Relaxed structures from a DFT study of the reaction SiHCl3* → SiCl3* + H* on Si-terminated C54-TiSi2(111) precovered with 13.2 F per nm²

They can include metastable forms and reference structures, such as a clean host or a free molecule. Learned potentials proposed many of the starting structures, and made any amorphous part.

A slab (F18Si48Ti24), relaxed in rev-vdW-DF2 with the first 30 atoms held:
90
Lattice="11.8869 0 0 -3.2621 11.4608 0 0 0 25" pbc="T T F"
Si 0.07 2.651 6
Si 6.014 2.651 6
Si 2.945 6.471 6
Si 8.889 6.471 6
Si -0.123 10.292 6
Si 5.82 10.292 6
Si 3.042 1.896 6.934
Si 8.986 1.896 6.934
Si -0.026 5.716 6.934
Si 5.917 5.716 6.934
Si 2.849 9.536 6.934
Si 8.792 9.536 6.934
Ti 5.072 0.384 7.256
Ti 11.016 0.384 7.256
Ti 2.004 4.204 7.256
Ti 7.947 4.204 7.256
Ti -1.065 8.024 7.256
Ti 4.879 8.024 7.256
Ti -0.968 3.448 8.19
Ti 4.975 3.448 8.19
Ti 1.907 7.269 8.19
Ti 7.85 7.269 8.19
Ti -1.162 11.089 8.19
Ti 4.782 11.089 8.19
Si 1.062 1.936 8.512
Si 7.005 1.936 8.512
Si 3.937 5.757 8.512
Si 9.88 5.757 8.512
Si 0.868 9.577 8.512
Si 6.812 9.577 8.512
Si 4.019 1.194 9.421
Si 9.952 1.203 9.421
Si 0.949 5.019 9.409
Si 6.891 5.015 9.42
Si -2.104 8.826 9.437
Si 3.805 8.835 9.422
Si 2.914 3.444 9.685
Si 8.83 3.454 9.682
Si -0.148 7.253 9.718
Si 5.78 7.29 9.676
Si 2.686 11.085 9.661
Si 8.65 11.104 9.716
Si 2.855 6.516 10.595
Si 0.006 2.675 10.742
Si 5.936 2.675 10.742
Si 8.818 6.491 10.706
Si 5.812 10.315 10.719
Si -0.217 10.306 10.764
Ti 7.946 1.128 10.936
Ti -1.074 4.971 10.943
Ti 2.033 1.185 11.027
Ti 4.867 5.018 10.959
Ti 1.783 8.783 10.989
Ti 7.782 8.803 11.027
Ti 4.941 0.319 11.935
Si 9.768 2.726 11.947
Ti 1.89 4.197 11.896
Ti 7.751 4.201 11.937
Ti 4.712 7.967 11.929
Si 3.709 10.337 11.859
Ti 10.826 0.404 11.971
Si 6.808 6.553 12.038
Ti -1.185 7.944 11.961
Si 0.977 6.498 12.129
Si -2.215 10.372 12.148
Si 4.003 2.725 12.188
Si 3.611 5.633 13.167
Si -1.314 5.404 13.302
Si 1.424 1.703 13.438
F 7.501 5.767 13.441
Si 7.094 9.238 13.412
Si 1.201 9.257 13.409
F 3.617 7.266 13.619
F 0.846 10.902 13.687
F -0.17 1.386 13.843
F 1.284 3.387 13.756
F 6.781 3.395 13.839
F 9.923 6.868 13.781
F 5.503 8.845 13.803
F -2.096 10.465 13.801
F 6.867 10.888 13.759
F -0.31 8.705 13.864
F 6.051 1.021 13.986
Si 5.398 2.52 14.083
F 4.195 5.099 14.587
F -1 4.793 14.745
F 7.807 8.721 14.744
F 2.227 1.339 14.777
F 2.018 8.981 14.756
F 5.059 2.694 15.616
